{"compound": "Rb2SbBr6", "space_group": "Fm-3m", "system": "r2SCAN structure", "method": "r²SCAN", "remark": "without dispersion, so weakly bound layers or chains may lie too far apart", "Sharvin conductance per unit area through the (001) plane [×10¹⁵ S/m²]": 0.102, "Sharvin conductance per unit area through the (110) plane [×10¹⁵ S/m²]": 0.117, "Sharvin conductance per unit area through the (111) plane [×10¹⁵ S/m²]": 0.123}
{"compound": "Na5Sn2", "space_group": "R-3m", "system": "r2SCAN structure", "method": "HSE06", "Sharvin conductance per unit area through the (0001) plane [×10¹⁵ S/m²]": 0.169, "Sharvin conductance per unit area through the (10-10) plane [×10¹⁵ S/m²]": 0.230, "Sharvin conductance per unit area through the (11-20) plane [×10¹⁵ S/m²]": 0.228, "Sharvin conductance per unit area through the (10-11) plane [×10¹⁵ S/m²]": 0.230}
{"compound": "Cu2Lu", "space_group": "Imma", "system": "r2SCAN-relaxed structure, a < b < c", "method": "r2SCAN+SOC", "Sharvin conductance per unit area through the (001) plane [×10¹⁵ S/m²]": 0.519, "Sharvin conductance per unit area through the (100) plane [×10¹⁵ S/m²]": 0.763, "Sharvin conductance per unit area through the (010) plane [×10¹⁵ S/m²]": 0.523, "Sharvin conductance per unit area through the (110) plane [×10¹⁵ S/m²]": 0.749, "Sharvin conductance per unit area through the (101) plane [×10¹⁵ S/m²]": 0.710, "Sharvin conductance per unit area through the (011) plane [×10¹⁵ S/m²]": 0.525}
{"compound": "RhScSi2", "space_group": "Pnma", "system": "geometry optimized at the r²SCAN level, axis convention b < a < c", "method": "r²SCAN", "Sharvin conductance per unit area through the (111) plane [×10¹⁵ S/m²]": 0.242}